* gas-phase dissociative electron attachment e⁻ + LaCl2(NMe2) → LaCl2⁻ + NMe2: ωB97M-V//ωB97X-D3(BJ) (remark: not checked against measurements) thermochemical onset at 0 K 2.50 eV
* the gas-phase dissociative electron attachment e⁻ + Al(CH2Ph)Cl2 → AlCl2 + CH2Ph⁻: B2GP-PLYP-D3(BJ)//ωB97X-D3(BJ) (remark: not checked against measurements) thermochemical onset at 0 K 2.16 eV
* gas-phase ion-pair formation e⁻ + ReO(OMe) → ReO⁻ + OCH3⁺ (rearranged) + e⁻: r2SCAN-D4//ωB97X-D3(BJ) (remark: not checked against measurements) thermochemical onset at 0 K 10.60 eV
* gas-phase dissociative electron attachment e⁻ + Si(NH2)(NMe2)2 → Si(NMe2)2 + NH2⁻: ωB97M-V//ωB97X-D3(BJ) (remark: not checked against measurements) thermochemical onset at 0 K 1.73 eV
* gas-phase dissociative electron attachment e⁻ + AlH2(OiPr) → AlH(OiPr)⁻ + H: B2GP-PLYP-D3(BJ)//ωB97X-D3(BJ) (remark: not checked against measurements) thermochemical onset at 0 K 2.45 eV
* dissociative electron capture by gaseous WF2Cl4 to give WF2Cl3 + Cl⁻: B2GP-PLYP-D3(BJ)//ωB97X-D3(BJ) (remark: not checked against measurements) thermochemical onset at 0 K -0.96 eV
* ionizing collision of an electron with a free BH2(CF3) molecule producing BH(CF3) + H⁺ + 2e: PBE0-D3(BJ)//ωB97X-D3(BJ) (remark: not checked against measurements) thermochemical onset at 0 K 18.02 eV
* gas-phase dissociative ionization e⁻ + GeMe2(NMe2) → GeMe2 + NMe2⁺ + 2 e⁻: ωB97M-V//ωB97X-D3(BJ) (remark: not checked against measurements; a structure keeps a stray imaginary mode; a ground state's spin is unsure; the ion is taken intact, though it has a lower isomer) thermochemical onset at 0 K 10.76 eV
* the gas-phase dissociative ionization e⁻ + OsF5 → OsF4 + F⁺ + 2 e⁻: B2GP-PLYP-D3(BJ)//ωB97X-D3(BJ) (remark: not checked against measurements; a ground state's spin is unsure) thermochemical onset at 0 K 20.51 eV
* ZrF3(C2H4)⁺ formation from gas-phase ZrF4(C2H4) (e⁻ + ZrF4(C2H4) → ZrF3(C2H4)⁺ + F + 2e⁻): B2GP-PLYP-D3(BJ)//ωB97X-D3(BJ) (remark: not checked against measurements) thermochemical onset at 0 K 13.08 eV
* gas-phase dissociative electron attachment e⁻ + SiF3(OPh) → SiF3⁻ + OPh: B2GP-PLYP-D3(BJ)//ωB97X-D3(BJ) (remark: not checked against measurements; spin-contaminated) thermochemical onset at 0 K 2.41 eV
* gas-phase dissociative ionization e⁻ + CMe4 → tBu + CH3⁺ + 2 e⁻, parent molecule: neopentane: CCSD(T)//ωB97X-D3(BJ) thermochemical onset at 0 K 13.51 eV
* the gas-phase dissociative ionization e⁻ + Ru(O2CH)2 → Ru(O2CH)⁺ + O2CH + 2 e⁻: ωB97M-V//ωB97X-D3(BJ) (remark: not checked against measurements) thermochemical onset at 0 K 12.29 eV
* gas-phase dissociative ionization e⁻ + AlMe2(nPr) → AlMe(nPr)⁺ + CH3 + 2 e⁻: B2GP-PLYP-D3(BJ)//ωB97X-D3(BJ) (remark: not checked against measurements) thermochemical onset at 0 K 9.35 eV
* ionizing collision of an electron with a free CF3OH molecule producing CF3O + H⁺ + 2e, parent molecule: trifluoromethanol: ωB97M-V//ωB97X-D3(BJ) thermochemical onset at 0 K 18.46 eV
* RuBr(CO)2⁺ formation from gas-phase RuBr2(CO)2 (e⁻ + RuBr2(CO)2 → RuBr(CO)2⁺ + Br + 2e⁻): B2GP-PLYP-D3(BJ)//ωB97X-D3(BJ) (remark: not checked against measurements) thermochemical onset at 0 K 11.21 eV
* formation of the CO⁺/PtCl2⁻ ion pair in electron collisions with free PtCl2(CO) molecules: PBE0-D3(BJ)//ωB97X-D3(BJ) (remark: not checked against measurements) thermochemical onset at 0 K 12.31 eV
* dissociative electron capture by gaseous TiH3 to give TiH2 + H⁻: CCSD(T)//ωB97X-D3(BJ) (remark: not checked against measurements) thermochemical onset at 0 K 1.93 eV
* gas-phase ion-pair dissociation e⁻ + IrF3 → IrF2⁺ + F⁻ + e⁻: CCSD(T)//ωB97X-D3(BJ) (remark: not checked against measurements) thermochemical onset at 0 K 10.25 eV
* dissociative attachment of a free electron to TaCl5(NH3) (gas phase, products TaCl4(NH3)⁻ and Cl): PBE0-D3(BJ)//ωB97X-D3(BJ) (remark: not checked against measurements) thermochemical onset at 0 K 2.24 eV
* dissociative electron capture by gaseous LaCl2(SH) to give LaCl(SH) + Cl⁻: B2GP-PLYP-D3(BJ)//ωB97X-D3(BJ) (remark: not checked against measurements) thermochemical onset at 0 K 1.75 eV
* dissociative electron capture by gaseous MnI(CO)2 to give Mn(CO)2 + I⁻: PBE0-D3(BJ)//ωB97X-D3(BJ) (remark: not checked against measurements) thermochemical onset at 0 K -0.02 eV
* gas-phase ion-pair formation e⁻ + Ta(vinyl)Cl4 → TaCl4⁻ + C2H3⁺ + e⁻: ωB97M-V//ωB97X-D3(BJ) (remark: not checked against measurements; far from the other functionals; a ground state's spin is unsure) thermochemical onset at 0 K 9.17 eV
* the gas-phase dissociative electron attachment e⁻ + MoSCl2 → MoSCl⁻ + Cl: r2SCAN-D4//ωB97X-D3(BJ) (remark: not checked against measurements) thermochemical onset at 0 K 2.27 eV
* gas-phase ion-pair dissociation e⁻ + TaOF3 → TaOF2⁺ + F⁻ + e⁻: CCSD(T)//ωB97X-D3(BJ) (remark: not checked against measurements) thermochemical onset at 0 K 12.15 eV
* gas-phase dissociative electron attachment e⁻ + Hf(EtCp)(NMe2)2 → Hf(NMe2)2 + EtCp⁻: B2GP-PLYP-D3(BJ)//ωB97X-D3(BJ) (remark: not checked against measurements) thermochemical onset at 0 K 2.60 eV
* ionizing collision of an electron with a free GaFBr molecule producing GaBr + F⁺ + 2e: B2GP-PLYP-D3(BJ)//ωB97X-D3(BJ) (remark: not checked against measurements) thermochemical onset at 0 K 20.52 eV
* gas-phase dissociative electron attachment e⁻ + 1-C6H12 → CH2CHCH2CH2CH2 + CH3⁻, parent molecule: 1-hexene: PBE0-D3(BJ)//ωB97X-D3(BJ) (remark: not checked against measurements) thermochemical onset at 0 K 3.75 eV
* dissociative attachment of a free electron to SiHClBr2 (gas phase, products SiHBr2⁻ and Cl): PBE0-D3(BJ)//ωB97X-D3(BJ) (remark: not checked against measurements) thermochemical onset at 0 K 2.06 eV
* dissociative attachment of a free electron to RhH(CO) (gas phase, products Rh(CO)⁻ and H): PBE0-D3(BJ)//ωB97X-D3(BJ) (remark: not checked against measurements) thermochemical onset at 0 K 1.53 eV
* dissociative attachment of a free electron to GaOCl (gas phase, products GaCl⁻ and O): CCSD(T)//ωB97X-D3(BJ) (remark: not checked against measurements) thermochemical onset at 0 K 2.97 eV
* dissociative electron capture by gaseous MnOF to give MnO + F⁻: r2SCAN-D4//ωB97X-D3(BJ) (remark: not checked against measurements) thermochemical onset at 0 K 1.34 eV